r2SCAN-D4//ωB97X-D3(BJ) gives electron-impact ion-pair formation of Re⁺ and Cl⁻ from gas-phase ReCl (remark: not checked against measurements; includes a large, rough spin-orbit shift; a ground state's spin is unsure) a thermochemical onset at 0 K of 7.43 eV. r2SCAN+rVV10//rev-vdW-DF2 predicts that cyclic CCCHCHCHCH adsorbed on Al-terminated RuAl(100) (remark: the same calculation in rev-vdW-DF2 missed its lab check) has a formation energy referenced to gas-phase CH4 and H2 of 7.78 eV. r2SCAN + T-matrix and Boltzmann transport gives a Ni atom occupying an Al lattice site (NiAl) in sapphire (alumina) (defect charge -1, spin moment 2 μB, concentration 1·10²⁰ cm⁻³, neglecting scattering by free electrons and holes) (remark: this method missed its lab check on dopants that give free carriers; the defect's scattering is probably a little low; leaves out scattering by the defect's spin or reorientation) an average phonon-defect scattering rate at 2 THz due to force-constant changes only of 0.065 ns⁻¹, an average phonon-defect scattering rate at 3 THz due to force-constant changes only of 0.34 ns⁻¹, an average phonon-defect scattering rate at 4 THz due to force-constant changes only of 1.2 ns⁻¹, an average phonon-defect scattering rate at 6 THz due to force-constant changes only of 9.0 ns⁻¹, an average phonon-defect scattering rate at 8 THz due to force-constant changes only of 26 ns⁻¹ and an average phonon-defect scattering rate at 12 THz due to force-constant changes only of 74 ns⁻¹. r2SCAN+rVV10//rev-vdW-DF2 gives the reaction N2H4* + CH3O* → CH3OH* + NH2NH* on N-terminated ε-TaN(10-11) (remark: the same calculation in rev-vdW-DF2 missed its lab check) an activation energy relative to the separately adsorbed reactants of 1.17 eV. r2SCAN on HSE06 geometries predicts that Zn on a lattice site adjacent to an interstitial Fe atom (Zn_Si–Fe_i) in diamond cubic silicon (space group Fd-3m) (charge 0, spin 2, about Cs symmetry, nucleus: Fe with 1 Zn at 2.41 Å and 9 Si at 2.48 to 2.91 Å, part of the defect and with the most spin) (remark: transition-metal guests' couplings missed their lab check; the orbital term is left out, and may be large) has an isotropic hyperfine constant a of iron-57 of -6.62 MHz and an anisotropic ⁵⁷Fe hyperfine coupling constant b (A∥ = a + 2b) of -1.45 MHz. rev-vdW-DF2 gives the reaction Ru(dmpd)2* → Ru(CH3C(CH)CHC(CH2)CH3)(dmpd)* + H* on Ru(0001) (dmpd: 2,4-dimethylpentadienyl) (remark: this method missed its lab check; the barrier may be too low, as DFT didn't follow the whole path; no saddle, as the path falls straight to the products; the top lies below the separated reactants or products) an activation energy along the proposed path, from the adsorbed reactant of -0.03 eV and an E_max of the proposed path vs. gas-phase reactant of -1.14 eV. transition-state theory on rev-vdW-DF2//r2SCAN+rVV10 predicts that the reaction Ge (adatom) + Si (top layer) → Ge (top layer) + Si (adatom) (an adatom's exchange into the top layer) on clean strained Si(001)-(2×1), ε∥ = +1.5% (slab model with a 2.44 nm² lateral cell) (remark: not checked against measurements; a bare dimer is flat rather than buckled in some state; a spin crossing wasn't calculated; its electronic state is in doubt; on this stretched face a flat dimer may be lower) has a log10(k/s⁻¹) from an intermediate at 400 °C of 5.1, a log10(k/s⁻¹) from an intermediate at 600 °C of 6.9, a log10(k/s⁻¹) from an intermediate at 800 °C of 8.1 and a log10(k/s⁻¹) from an intermediate at 1000 °C of 8.9. ωB97M-V//ωB97X-D3(BJ) gives the gas-phase dissociative ionization e⁻ + GeH2Et2 → GeH2Et + C2H5⁺ + 2 e⁻ (remark: not checked against measurements) a thermochemical onset at 0 K of 11.16 eV. DFT-r2SCAN gives B at the Mo Σ3 (111) symmetric tilt GB with [1-10] tilt axis (bcc) (energetically preferred interstitial position, 0.69 nm² of boundary area per solute atom) (remark: this method missed its lab check) a segregation energy relative to an interstitial site in bulk Mo (negative = favorable segregation) of -2.84 eV. RPBE//r2SCAN+rVV10 gives the removal of one surface atom as SiCl4(g) on originally adsorbate-free β-Si3N4(10-10) following uptake of 6.0 Cl atoms nm⁻² (periodic surface cell, 1.32 nm² in area) (remark: not checked against measurements; a rebuilt layer, which a real surface needn't reach; an upper bound) a ΔE_removal at the most favorable site found, with any ligands drawn from the surface of 3.89 eV. DFT-r2SCAN gives the Al-C pair (Al on Ir's site and interstitial C) in Ir (space group Fm-3m) (108-site supercell, 3.40 Å apart, sharing 3 host neighbours, C beside 6 Ir) a change in total relaxation volume on association of the two defects of 0.0 Å³, a largest shift in position of any host atom of 0.11 Å, a Bader charge on Al of 2.24 e, a nearest Al–Ir separation of 2.68 Å, a displacement of Al from the ideal lattice site of 0.05 Å and a Bader charge on C of -0.61 e. PW6B95-D3(BJ)//ωB97X-D3(BJ) predicts that the pre-reactive complex in the gas-phase reaction of WF6 with HN(CH3)2 forming W(N(CH3)2)F5 and HF (total electron spin 0) (remark: not checked against measurements) has a relative enthalpy at 298 K (vs. separated reactants) of -63.8 kJ mol⁻¹. ωB97X-D3(BJ) gives gaseous HOCO⁺ (singlet, cation of: hydroxyformyl radical) a ZPE correction of 0.591 eV. binary-encounter-Bethe (BEB) theory on Hartree-Fock orbitals with an ωB97M-V threshold gives gaseous Mo(CO)3(NH3) (name: amminetricarbonylmolybdenum) (remark: not checked against measurements; Hartree-Fock's electronic state may differ from DFT's) a Maxwellian-averaged ionization rate coefficient at an electron temperature of 2 eV of 1.5e-15 m³/s, a Maxwellian-averaged ionization rate coefficient at an electron temperature of 3 eV of 7.3e-15 m³/s, a Maxwellian-averaged ionization rate coefficient at an electron temperature of 5 eV of 3.2e-14 m³/s and a Maxwellian-averaged ionization rate coefficient at an electron temperature of 10 eV of 1.3e-13 m³/s. optB86b-vdW predicts that a bilayer of WSSe (Se-W-S from the bottom) on WSSe (S-W-Se from the bottom) sliding from AbA BcB to AbA CaC stacking (stacking sequence read from the bottom up, capital letters denote anions) (remark: not checked against measurements) has a lattice const. (fixed to the 1L value) of 3.232 Å, a change in the electrostatic potential rise from the vacuum below to the vacuum above of 75.0 mV, a switchable P_2D (half the absolute change in vertical dipole per area) of 0.332 pC/m, a 2D elastic stiffness c11 (single layer) of 138.3 N/m and a 2D elastic stiffness c12 (single layer) of 26.7 N/m. harmonic transition-state theory on optB88-vdW//rev-vdW-DF2 predicts that *SiCl3N(C(CH3)(NCH3))(CH3) dissociation to *SiCl2N(C(CH3)(NCH3))(CH3) + *Cl on the Si termination of RhSi(011) (MnP-type cell with b < a < c) (remark: the same calculation in rev-vdW-DF2 missed its lab check on barriers; a lower, chelated state may have been missed; the saddle is mainly another motion than the bond's breaking) has a log10(kf/s⁻¹) at 200 °C of 8.0, a log10(kf/s⁻¹) at 300 °C of 8.7 and a log10(kf/s⁻¹) at 400 °C of 9.3. DFT-HSE06 gives interstitial O in a stack of amorphous Al2O3 between Mo(110) electrodes with 6.2 more O per nm² (1.1 Å from the outermost atomic plane of the electrode at interface 2, 8.9×10¹³ cm⁻²) (remark: one site in one model) a Bader electron transfer from the defect to the electrode of -1.07 and a Bader charge on O of -1.36 e. DFT-PBEsol predicts that Al substituting for Sc at the asymmetric 35.4° grain boundary (1 -4 1)/(-11 -4 5) (Σ27) in L12 Al3Sc (3.76 antisite defects per nm², lowest-energy structure found) (remark: not checked against measurements) has a mean segregation energy E_seg per antisite atom referenced to a substitutional site in bulk Al3Sc (negative = favorable) of -1.14 eV. optB88-vdW//rev-vdW-DF2 predicts that Pt(CH3)2(CO)2 on the Si-terminated PtSi(011) surface (axes b < a < c) (remark: the same calculation in rev-vdW-DF2 missed its lab check) has a binding energy to the surface (negative if bound) of -1.43 eV and an E_form using solid Pt and CH4, H2O and H2 gases as references of 4.64 eV. r2SCAN+rVV10 gives the reaction O(surface) + 2 HF(g) → 2 F(surface) + H2O(g) on rutile SnO2(110) fluorinated to 4.7 terminal and 4.7 bridging F/nm² and then modified by replacing 1.6 O/nm² at 2 F per O removed (periodic surface cell, 1.29 nm² in area) (remark: not checked against measurements; a rebuilt layer, which a real surface needn't reach; sensitive to the slab's thickness) a coverage-averaged reaction energy, 0 → this coverage of -0.10 eV and an avg. reaction energy, initial coverage 0.8 nm⁻², final coverage as stated of -0.35 eV. LDA on r2SCAN+rVV10 geometries predicts that a vacuum-separated HfO2 (111) slab containing 5 cation planes and constructed from the non-centrosymmetric orthorhombic structure (space group Pca2_1) (polar c axis, coverage of 1 H2O per 45 Å² on each face) (remark: the same calculation in r2SCAN+rVV10 missed its lab check; includes the effect of the field from its faces' net charge) has a mean H2O uptake energy per molecule, relative to the adsorbate-free film (negative if downhill) of -2.053 eV. scalar-relativistic PBE0 gives a pair of neutral Cl and Sc atoms in vacuum (lowest state found, E(AB) − E(A) − E(B)) (remark: not checked against measurements) an interatomic potential energy U(r) at r = 0.15 Å of 12209.7 eV, an interatomic potential energy U(r) at r = 0.2 Å of 7013.2 eV, an interatomic potential energy U(r) at r = 0.25 Å of 4499.4 eV, an interatomic potential energy U(r) at r = 0.3 Å of 3024.8 eV, an interatomic potential energy U(r) at r = 0.35 Å of 2069.0 eV and an interatomic potential energy U(r) at r = 0.4 Å of 1465.4 eV. optB88-vdW//rev-vdW-DF2 gives the reaction RuH2(PF3)* → RuH2* + PF3* on Ru/Si-terminated CsCl-type RuSi(110) (remark: this method puts whole depositions too far uphill) a reaction energy at infinite separation of the adsorbed species of 0.18 eV. r2SCAN+rVV10//rev-vdW-DF2 predicts that the reaction 10/3 RhAl(s) + [RhCl(CO)2]2(g) → 4/3 Al2O3(s) + 2/3 AlCl3(s) + 16/3 Rh(s) + 4 C(s) (remark: this method missed its lab check, putting depositions too far uphill) has an electronic energy change of the reaction, ΔE of -12.00 eV, a reaction Gibbs energy at 200 °C with all gaseous species at partial pressures of 1 bar of -10.03 eV, a reaction Gibbs energy at 300 °C with all gaseous species at partial pressures of 1 bar of -9.63 eV and a reaction Gibbs energy at 400 °C with all gaseous species at partial pressures of 1 bar of -9.24 eV.